Simulation summary

formula & case & functional & remark & mean θ_tilt (tail axis to surface normal) [deg] \\
\hline
bare AlN(10-10) & ordered monolayer of the carboxylic acid C12H24O2 (R-COOH → RCOO* + H*, R = undecyl, H* on a surface anion), 4.32 molecules per nm², 2 per cell & rev-vdW-DF2 & this kind of calculation missed its lab check; such tilts were far too large & 35 \\
uncoated MgO(100) substrate & ordered monolayer of the carboxylic acid C7H6O2 (R-COOH → RCOO* + H*, R = phenyl, H* on a surface anion), molecules packed at 4.55 per nm², 2 to a cell & rev-vdW-DF2 & this kind of calculation missed its lab check; such tilts were far too large & 11 \\
bare Rh(111) surface & ordered monolayer of the phosphonic acid C12H24F3O3P (R-PO(OH)2 → RPO3H* + ½ H2, R = 12,12,12-trifluorododecyl), molecules packed at 4.6 per nm², 2 to a cell & rev-vdW-DF2 & this kind of calculation missed its lab check; such tilts were far too large & 32.5 \\
pristine (110) surface of rutile SnO2 & ordered monolayer of the thiol C12H23F3S (R-SH → RS* + H*, R = 12,12,12-trifluorododecyl, H* on a surface anion), molecules packed at 4.66 per nm², 2 to a cell & rev-vdW-DF2 & this kind of calculation missed its lab check; sensitive to the slab's thickness; such tilts were far too large & 34 \\
bare α-Al2O3(1-102) & ordered monolayer of the sulfonic acid C12H26O3S (R-SO3H → RSO3* + H*, R = dodecyl, H* on a surface anion), 2.74 molecules per nm², 2 per cell & rev-vdW-DF2 & this kind of calculation missed its lab check; such tilts were far too large & 61.5 \\
bare Cu(110) surface & ordered monolayer of the phosphonic acid C18H39O3P (R-PO(OH)2 → RPO3H* + ½ H2, R = octadecyl), molecules packed at 3.19 per nm², 2 to a cell & rev-vdW-DF2 & this kind of calculation missed its lab check; such tilts were far too large & 55 \\
H-passivated Si(110) surface with one H per top-layer Si & ordered monolayer of the alkene C20H40 (Si-H* + R-CH=CH2 → Si-CH2CH2R*, R = octadecyl), molecules packed at 4.79 per nm², 2 to a cell & rev-vdW-DF2 & this kind of calculation missed its lab check; such tilts were far too large & 35 \\
bare Ta(110) surface & ordered monolayer of the carboxylic acid C13H10O2 (R-COOH → RCOO* + ½ H2, R = biphenyl-4-yl), molecules packed at 3.72 per nm², 2 to a cell & rev-vdW-DF2 & this kind of calculation missed its lab check; such tilts were far too large; a carboxylate has bent over, and binds through its carbon too & 29 \\